Calculated properties

Q: What does HSEsol give for InLiGe2Se6 (Cc)?
A: The formation energy per atom is -0.58 eV atom⁻¹.

Q: What does r2SCAN give for CuCoY (Imma)?
A: The max. atomic moment is 1.53 Bohr magnetons, the magnetization is 0.00 T, the magnitude of the spin polarization at the Fermi level is 0.00 % and the energy of the lowest non-ferromagnetic order relative to the ferromagnetic state is -11 meV per magnetic atom.